Task: estimate the HSE06+D3 result for LaSc15In16S48 (P1).
Answer: crystal density 3.84 g/cc and decomposition energy ΔE<sub>d</sub> (compound minus competing phases) 62 meV per atom

Q: What does DFT-r2SCAN give for Ru<sub>36</sub>O (P3m1) (spin polarisation off)?
A: The volume per atom is 13.4 Å³ per atom.

Task: estimate the DFT-r2SCAN result for CsCeS<sub>2</sub> (R-3m).
Answer: volume per atom 32.1 Å³ per atom

Q: What does DFT-r2SCAN give for Ti<sub>8</sub>N<sub>5</sub> (P-4m2)?
A: The E<sub>surf</sub> for the lowest-energy termination of the most easily formed face is 1.65 J m-2.

Q: What does r²SCAN+rVV10 give for AgCuZnSnTe<sub>4</sub> (I-4)?
A: The crystal density is 6.02 g/cc, the decomposition energy ΔE<sub>d</sub> (compound minus competing phases) is 17 meV per atom and the cohesive energy of the solid is 3.05 eV/atom.

Task: estimate the RPBE result for the Ca<sub>7</sub>Ge<sub>3</sub>O<sub>2</sub>(010) surface (Cmmm).
Answer: nitrogen adsorption energy calculated with the RPBE functional 0.01 eV

Q: What does DFT-PBEsol give for the Ni<sub>7</sub>PdSi<sub>8</sub>(10-1) surface (P-1) (spin polarisation off)?
A: The specific surface energy is 1.96 J m-2.

Q: What does a hydrogen-like model (on r²SCAN's band mass) give for Cl on the Se site in Bi<sub>2</sub>O<sub>2</sub>Se (I4/mmm) (remark: a hydrogen-like estimate)?
A: The HSE06 donor ionization energy is 0.00 eV and the HSE06 depth of the defect's deepest level from the nearer band edge is 0.00 eV.